formula & symmetry & functional & result \\
\hline
LiNi2Ga & I4/mmm & r²SCAN & G-modulus 64 GPa; E 165 GPa \\
Rb16Hg7TiF32 & P4/mmm & r²SCAN0 & calculated bandgap 2.31 eV \\